First-principles data

Task: estimate the TASK result for a regular Si-Si bond with added H and Cl near the interface of SiO2 on Si(001) (model 2) (1.9 Å into the Si from interface 1) (remark: one site in one model; shallow levels aren't counted).
Answer: stable charge across the gap of Si 0.00 e